Calculated properties

At the DFT-LDA level, SnPb₃S₄ [Pm3̄m, #221] (remark: doubtful: the cell and its end members may not have kept one structure) shows an enthalpy of mixing ΔH_mix from the Fm3̄m end members PbS and SnS of 3.086 meV per atom.